Calculated properties

We ran TPSS on the lead tantalum niobium oxide Pb₄TaNbO₉ (space group P3c1, no. 158) (remark: doubtful: it includes the strain energy of another functional's geometry) and found that its heat of formation is -1.88 eV atom⁻¹. When NaHSe (space group P4/nmm) (on the lattice of NaHS) is calculated with BEEF-vdW (remark: doubtful: it relaxed to a cell whose proportions differ from the given one's by over 8%), the reflectivity R(λ = 589 nm) is 10.55 %, the refractive index at a wavelength of 589 nm is 1.962, the imaginary part of the refractive index at 589 nm is 0.000, the refractive index at a wavelength of 193 nm is 2.296 and the imaginary part of the refractive index at 193 nm is 0.978.